hexagonal La₂O₃, point defect Mo(La) | hybrid DFT (HSE06) | distance from the Mo atom to its nearest neighbour, O (charge +4) 1.77 Å | displacement of the Mo atom from the lattice site (charge +4) 0.46 Å | distance from the Mo atom to its nearest neighbour, O (charge +3) 1.77 Å | displacement of the Mo atom from the lattice site (charge +3) 0.44 Å | distance from the Mo atom to its nearest neighbour, O (charge +2) 1.77 Å | displacement of the Mo atom from the lattice site (charge +2) 0.40 Å
WO₃ (P2₁/c), point defect Mo(W) | hybrid DFT (HSE06) | distance from the Mo atom to its nearest neighbour, O (charge +2) 1.73 Å | displacement of the Mo atom from the lattice site (charge +2) 0.43 Å | distance from the Mo atom to its nearest neighbour, O (charge 0) 1.71 Å | displacement of the Mo atom from the lattice site (charge 0) 0.03 Å | distance from the Mo atom to its nearest neighbour, O (charge -2) 1.71 Å | displacement of the Mo atom from the lattice site (charge -2) 0.14 Å
ferroelectric TaLiO₃, point defect Mo(Li) | hybrid DFT (HSE06) | distance from the Mo atom to its nearest neighbour, O (charge +5) 1.81 Å | displacement of the Mo atom from the lattice site (charge +5) 0.14 Å | distance from the Mo atom to its nearest neighbour, O (charge +4) 1.81 Å | displacement of the Mo atom from the lattice site (charge +4) 0.17 Å | distance from the Mo atom to its nearest neighbour, O (charge +3) 1.93 Å | displacement of the Mo atom from the lattice site (charge +3) 0.18 Å
HfO2 (Pca21), Mo on Hf's site | DD-RSH-CAM | distance from the Mo atom to its nearest neighbour, O (charge -1) 2.05 Å | displacement of the Mo atom from the lattice site (charge -1) 0.24 Å | distance from the Mo atom to its nearest neighbour, O (charge -2) 2.08 Å | displacement of the Mo atom from the lattice site (charge -2) 0.44 Å | distance from the Mo atom to its nearest neighbour, O (charge -3) 2.08 Å | displacement of the Mo atom from the lattice site (charge -3) 0.61 Å
α-Ga2O3 (R-3c), interstitial Mo | hybrid DFT (HSE06) (remark: this charge state isn't settled) | distance from the Mo atom to its nearest neighbour, O (charge +2) 2.09 Å
Dy2O3 (Ia-3), Mo on Dy's site, on the 8a site with 6 O neighbours at a mean 2.28 Å | DFT (r2SCAN) | distance from the Mo atom to its nearest neighbour, O (charge +1) 2.08 Å | displacement of the Mo atom from the lattice site (charge +1) 0.00 Å | distance from the Mo atom to its nearest neighbour, O (charge 0) 2.19 Å | displacement of the Mo atom from the lattice site (charge 0) 0.00 Å | distance from the Mo atom to its nearest neighbour, O (charge -1) 2.23 Å | displacement of the Mo atom from the lattice site (charge -1) 0.15 Å
cubic TiSrO₃ (Pm3̄m), point defect Mo(Sr) | hybrid DFT (HSE06) (remark: this charge state isn't settled) | distance from the Mo atom to its nearest neighbour, O (charge +4) 1.68 Å | displacement of the Mo atom from the lattice site (charge +4) 0.77 Å | distance from the Mo atom to its nearest neighbour, O (charge +3) 1.69 Å | displacement of the Mo atom from the lattice site (charge +3) 0.70 Å | distance from the Mo atom to its nearest neighbour, O (charge +2) 1.95 Å | displacement of the Mo atom from the lattice site (charge +2) 0.92 Å
ZrO₂ (Pca2₁), point defect Mo(Zr) | DFT (r2SCAN) | distance from the Mo atom to its nearest neighbour, O (charge -1) 2.07 Å | displacement of the Mo atom from the lattice site (charge -1) 0.26 Å | distance from the Mo atom to its nearest neighbour, O (charge -2) 2.08 Å | displacement of the Mo atom from the lattice site (charge -2) 0.47 Å | distance from the Mo atom to its nearest neighbour, O (charge -3) 2.07 Å | displacement of the Mo atom from the lattice site (charge -3) 0.65 Å
wurtzite ZnO, point defect Moᵢ | DFT (r2SCAN) (remark: the guest may have taken a host atom's site; this charge state isn't settled) | distance from the Mo atom to its nearest neighbour, O (charge +6) 1.79 Å | distance from the Mo atom to its nearest neighbour, O (charge +5) 1.83 Å | distance from the Mo atom to its nearest neighbour, O (charge +4) 1.89 Å
TiZrPb₂O₆ (R3m), point defect Mo(Ti) | DFT (r2SCAN) | distance from the Mo atom to its nearest neighbour, O (charge +2) 1.84 Å | displacement of the Mo atom from the lattice site (charge +2) 0.02 Å | distance from the Mo atom to its nearest neighbour, O (charge +1) 1.80 Å | displacement of the Mo atom from the lattice site (charge +1) 0.05 Å | distance from the Mo atom to its nearest neighbour, O (charge 0) 1.96 Å | displacement of the Mo atom from the lattice site (charge 0) 0.06 Å
rutile TiO2 (P42/mnm), interstitial Mo | DD-RSH-CAM (remark: the guest may have taken a host atom's site; this charge state isn't settled) | distance from the Mo atom to its nearest neighbour, O (charge +5) 1.78 Å
B-Nb₂O₅, point defect Mo(Nb) | hybrid DFT (HSE06) | distance from the Mo atom to its nearest neighbour, O (charge -2) 1.99 Å | displacement of the Mo atom from the lattice site (charge -2) 0.17 Å | distance from the Mo atom to its nearest neighbour, O (charge -3) 2.02 Å | displacement of the Mo atom from the lattice site (charge -3) 0.28 Å
yttrium aluminum garnet (Al₅Y₃O₁₂), point defect Moᵢ | DFT (r2SCAN) | distance from the Mo atom to its nearest neighbour, O (charge 0) 2.16 Å
alpha-BeO, point defect Moᵢ | DFT (r2SCAN) | distance from the Mo atom to its nearest neighbour, O (charge +3) 1.98 Å | distance from the Mo atom to its nearest neighbour, O (charge +2) 2.03 Å | distance from the Mo atom to its nearest neighbour, O (charge +1) 2.06 Å | distance from the Mo atom to its nearest neighbour, Be (charge 0) 2.07 Å | distance from the Mo atom to its nearest neighbour, Be (charge -4) 2.01 Å
zircon-type HfSiO₄, point defect Mo(Si) | hybrid DFT (HSE06) | distance from the Mo atom to its nearest neighbour, O (charge -1) 1.91 Å | displacement of the Mo atom from the lattice site (charge -1) 0.00 Å | distance from the Mo atom to its nearest neighbour, O (charge -3) 1.91 Å | displacement of the Mo atom from the lattice site (charge -3) 0.66 Å | distance from the Mo atom to its nearest neighbour, O (charge -4) 1.91 Å | displacement of the Mo atom from the lattice site (charge -4) 0.53 Å
rutile SnO₂, point defect Moᵢ | hybrid DFT (HSE06) (remark: the guest may have taken a host atom's site; this charge state isn't settled) | distance from the Mo atom to its nearest neighbour, O (charge +6) 1.74 Å | distance from the Mo atom to its nearest neighbour, O (charge +5) 1.83 Å
cubic Sc2O3 (Ia-3), Mo on Sc's site, on the 8a site with 6 O neighbours at a mean 2.12 Å | DFT (r2SCAN) | distance from the Mo atom to its nearest neighbour, O (charge +3) 1.92 Å | displacement of the Mo atom from the lattice site (charge +3) 0.01 Å | distance from the Mo atom to its nearest neighbour, O (charge +1) 2.04 Å | displacement of the Mo atom from the lattice site (charge +1) 0.00 Å | distance from the Mo atom to its nearest neighbour, O (charge 0) 2.13 Å | displacement of the Mo atom from the lattice site (charge 0) 0.00 Å
ferroelectric NbLiO₃ (R3c), point defect Moᵢ | hybrid DFT (HSE06) | distance from the Mo atom to its nearest neighbour, O (charge +2) 2.06 Å | distance from the Mo atom to its nearest neighbour, O (charge 0) 2.10 Å
Al₂MgO₄ spinel, point defect Moᵢ | DFT (r2SCAN) (remark: this charge state isn't settled) | distance from the Mo atom to its nearest neighbour, O (charge +6) 1.83 Å | distance from the Mo atom to its nearest neighbour, O (charge +5) 1.83 Å | distance from the Mo atom to its nearest neighbour, O (charge +4) 2.00 Å | distance from the Mo atom to its nearest neighbour, O (charge +3) 2.04 Å | distance from the Mo atom to its nearest neighbour, O (charge +2) 2.11 Å | distance from the Mo atom to its nearest neighbour, O (charge +1) 2.16 Å
tetragonal TiBaO₃ (P4mm), point defect Mo(Ba) | DD-RSH-CAM (remark: the perfect host is probably unstable at 0 K; this charge state isn't settled) | distance from the Mo atom to its nearest neighbour, O (charge +4) 1.63 Å | displacement of the Mo atom from the lattice site (charge +4) 1.17 Å | distance from the Mo atom to its nearest neighbour, O (charge +3) 1.62 Å | displacement of the Mo atom from the lattice site (charge +3) 1.10 Å | distance from the Mo atom to its nearest neighbour, O (charge +2) 1.95 Å | displacement of the Mo atom from the lattice site (charge +2) 0.99 Å
alpha-TeO₂ (P4₁2₁2), point defect Mo(Te) | DD-RSH-CAM | distance from the Mo atom to its nearest neighbour, O (charge -2) 1.88 Å | displacement of the Mo atom from the lattice site (charge -2) 0.24 Å